Simulation summary

LiMg2ReN4 (Pmn21, #31), absolute temperature 300 K
functional: DFT (r2SCAN)
percentage ratio of third-order to harmonic forces under classical thermal sampling: 15
four-phonon percentage of the total scattering rate of heat-carrying phonons: 4
percentage contribution of tunneling to thermal conductivity: 2

MgRuO4 (P21/c, #14), absolute temperature 300 K
functional: DFT (r2SCAN)
percentage ratio of third-order to harmonic forces under classical thermal sampling: 17
four-phonon percentage of the total scattering rate of heat-carrying phonons: 8
percentage contribution of tunneling to thermal conductivity: 5

GaNbO4 (Pnc2, #30), absolute temperature 600 K
functional: DFT (r2SCAN)
percentage ratio of third-order to harmonic forces under classical thermal sampling: 19
four-phonon percentage of the total scattering rate of heat-carrying phonons: 11
percentage contribution of tunneling to thermal conductivity: 32

KMgAs (P4/nmm, #129), absolute temperature 600 K
functional: r2SCAN+rVV10
percentage ratio of third-order to harmonic forces under classical thermal sampling: 26
four-phonon percentage of the total scattering rate of heat-carrying phonons: 18
percentage contribution of tunneling to thermal conductivity: 5

Ga4BiAs3 (Amm2, #38), absolute temperature 300 K
functional: r2SCAN+rVV10
percentage ratio of third-order to harmonic forces under classical thermal sampling: 17
four-phonon percentage of the total scattering rate of heat-carrying phonons: 13
percentage contribution of tunneling to thermal conductivity: 1

NaCdPO4 (Pnma, #62), absolute temperature 300 K
functional: DFT (r2SCAN)
percentage ratio of third-order to harmonic forces under classical thermal sampling: 14
four-phonon percentage of the total scattering rate of heat-carrying phonons: 9
percentage contribution of tunneling to thermal conductivity: 13

CuNiO2 (C2/m, #12), absolute temperature 600 K
functional: r2SCAN+U
percentage ratio of third-order to harmonic forces under classical thermal sampling: 26
four-phonon percentage of the total scattering rate of heat-carrying phonons: 11
percentage contribution of tunneling to thermal conductivity: 3

NaCl-type MnN, absolute temperature 300 K
functional: DFT (r2SCAN)
percentage ratio of third-order to harmonic forces under classical thermal sampling: 17
four-phonon percentage of the total scattering rate of heat-carrying phonons: 5
percentage contribution of tunneling to thermal conductivity: 1